Calculated properties

formula	symmetry	system	theory	net magnetic moment of the simulation cell (spin only) [μB]	maximum local spin moment [μB]
diamond cubic Si	Fd-3m, #227	neutral Si self-interstitial, calculated in a cell of 32 atoms	PBEsol	0.035	0.002